First-principles data

Calculations on CeCu2P2 (I4/mmm) with GGA-PBEsol (remark: doubtful) yield a DOS within ~0.2 eV of E_F of 1.047 states/eV per atom.
With r²SCAN, we obtain for Ti7Mn2 (C2/m) (biaxially strained by -0.8% in the (001) plane) a longest Ti bond length in the first coordination shell of 3.016 angstrom and a lattice strain perpendicular to the (001) planes of 0.624 %.